| Compound | Space group | System | Functional | Remark | E_f [eV] |
|---|---|---|---|---|---|
| NbMoC2 | Pmm2 | neutral carbon vacancy (V_C) (next to 4 Mo and 2 Nb), 32-atom host supercell, chemical potentials taken from the elemental phases | r²SCAN | - | 1.10 |
| SnGeSi | P3m1 | neutral germanium vacancy (V_Ge) (next to 1 Ge and 3 Sn), 36-atom host supercell, chemical potentials taken from the elemental phases | PBE+D3(BJ) | doubtful: it includes the strain energy of another functional's geometry | 1.09 |
| Mo2Se3Te | Pmm2 | neutral tellurium vacancy (V_Te), 24-atom host supercell, chemical potentials taken from the elemental phases | PET-OMat-S+D3(BJ) (machine-learned potential) | - | 2.79 |
| pyrite platinum diphosphide | - | neutral interstitial lithium atom (Li_i), 24-atom supercell, Pt-rich conditions | PBEsol | - | 1.79 |
| zinc blende aluminium arsenide | F-43m | neutral arsenic vacancy (V_As), 32-atom supercell, As-rich conditions | PBE+D3(BJ) | doubtful | 4.23 |
| H4CdZnO4 | P2/m | neutral hydrogen vacancy (V_H) (site 2 of 2), 30-atom host supercell, chemical potentials taken from the elemental phases | r2SCAN+D3(BJ) | - | 2.65 |
| SiO2 | P1 | neutral O vacancy (site 7 of 8), 24-atom cell, Si-rich | r²SCAN | - | 1.50 |
| cubic perovskite barium metastannate | - | neutral tin vacancy (V_Sn), 35-atom host supercell, chemical potentials taken from the elemental phases | PET-OMat-S (machine-learned potential) | - | 9.70 |
| Al2SiO5 | Pnnm | neutral oxygen vacancy (V_O) (site 2 of 4), 32-atom host supercell, chemical potentials taken from the elemental phases | r2SCAN+D3(BJ) | doubtful: it includes the strain energy of another functional's geometry | 6.33 |
| SnGeSSe | Pm | neutral sulfur vacancy (V_S) (next to 1 Ge and 2 Sn), 32-atom host supercell, chemical potentials taken from the elemental phases | vdW-DF2 | doubtful: it includes the strain energy of another functional's geometry | 1.78 |
| Zn2SeTe | P3m1 | neutral antisite selenium on the zinc sublattice (Se_Zn) (next to 1 Se and 3 Te), 36-atom host supercell, chemical potentials taken from the elemental phases | PBE | - | 2.54 |
| GeTi3O8 | C2/m | neutral O vacancy (site 1 of 3), 48-atom cell, from the pure elements | r²SCAN | doubtful | 4.42 |
| Cd3SeTe2 | P3m1 | neutral selenium vacancy (V_Se), 24-atom host supercell, chemical potentials taken from the elemental phases | PBE | - | 2.51 |
| CrSBr | Pmmn | neutral S vacancy, 36-atom cell, from the pure elements | rVV10 | - | 3.03 |
| Sn2GeSiO8 | Cmm2 | neutral O interstitial, 24-atom cell, from the pure elements | PBEsol | - | 2.42 |
| GaAlN2 | Cm | neutral gallium self-interstitial (Ga_i), 48-atom host supercell, chemical potentials taken from the elemental phases | PBE | - | 8.75 |
| Y3Hf3CoHg2 | Amm2 | neutral antisite yttrium on the mercury sublattice (Y_Hg), 27-atom host supercell, chemical potentials taken from the elemental phases | PBE | doubtful: it includes the strain energy of another functional's geometry | 1.42 |
| MgZnSiO4 | Imma | neutral oxygen vacancy (V_O) (next to 1 Mg, 2 Si and 1 Zn), 28-atom host supercell, chemical potentials taken from the elemental phases | PBEsol | - | 5.71 |
| V6HgGe | Pm-3 | neutral antisite germanium on the mercury sublattice (Ge_Hg), 32-atom host supercell, chemical potentials taken from the elemental phases | PET-OMat-S (machine-learned potential) | - | -2.31 |
| Ga2SbAs | P3m1 | neutral antimony vacancy (V_Sb) (site 1 of 3), 36-atom host supercell, chemical potentials taken from the elemental phases | PBE | doubtful | 2.31 |
| In2GaB3N3P3 | P31m | neutral antisite gallium on the indium sublattice (Ga_In), 36-atom host supercell, chemical potentials taken from the elemental phases | MACE-MPA-0 (machine-learned potential) | - | -0.77 |
| SnSiGe2 | P1 | neutral antisite germanium on the silicon sublattice (Ge_Si) (site 3 of 3), 24-atom host supercell, chemical potentials taken from the elemental phases | PBE | doubtful | -0.06 |
| lithium gallium disulfide | Pna21 | neutral sulfur vacancy (V_S) (site 1 of 2), 32-atom host supercell, chemical potentials taken from the elemental phases | LDA | doubtful: it includes the strain energy of another functional's geometry | 3.09 |
| NiS | P-3m1 | neutral N interstitial, 36-atom cell, Ni-rich | r²SCAN | - | 2.28 |